1. tetragonal Cd7Al (P4/mmm): DFT-PBEsol calculated band gap 0.00 eV
2. PbTiO3 (P4mm): GW (G0W0 from LDA) calculated band gap 3.21 eV